With r2SCAN+rVV10, we obtain for the reaction O-H* + O-Zr(NEt2)3* → (O)2Zr(NEt2)2* + HNEt2 (later ligand exchange; following O-H* + Zr(NEt2)4 → O-Zr(NEt2)3* + HNEt2; the grafted Zr is bonded to one O of the surface) on amorphous SiO2 with a surface OH density of 4.1 nm⁻² (1.45 nm² cell) (remark: one patch of a glass that a learned potential made; charges from the smooth valence density) a Bader charge of the reacting O atom at the transition state of -1.52 e, a Bader charge of the reacting H atom at the transition state of 0.59 e, a Bader charge of the reacting Zr atom at the transition state of 2.39 e and a Bader charge of the reacting N atom at the transition state of -1.28 e.